Crystal & Space group & System & Functional & Result \\
\hline
S4 Ti1 Zr1 & #156 & uniaxial strain ε = +1.5% along [11-20] & PBE+D3(BJ) & mean atomic volume 20.6 Å3/atom \\
Mo1 O6 Te1 & #25 & at 12 GPa & PBE & a 3.730 Å; lattice parameter b 7.454 Å; c lattice constant 3.785 Å; D_calc 5.042 g/cc; mean nearest-neighbour (NN) spacing 1.835 Å; shortest center-to-vertex distance in the Te coordination polyhedron 1.865 Å \\
Hf1 O4 W1 & #65 & uniaxial strain ε = -3% along [001] & LDA & DOS within ~0.2 eV of EF 0.645 states/eV per atom \\
Nb3 O8 Ta1 & #12 & uniaxial strain ε = -2% along [100] & PBE & DOS within ~0.4 eV of EF 0.480 states/eV per atom; energy difference ΔE with respect to the unstrained lattice 2.327 meV per atom; axial stress under uniaxial loading (tensile positive) -2.846 GPa \\
cubic PbZrO₃ & - & - & PBEsol & average electron effective mass 0.27 m0 \\
TiSi2GeO8 & P-1 & at 4 GPa & r2SCAN & mean atomic volume 8.7 Å3/atom \\
Ir3 Ni2 Ru1 & #156 & - & r2SCAN & mean atomic volume 13.1 Å3/atom \\
B2 CoGa & - & - & r2SCAN & computed bandgap energy 0.00 eV \\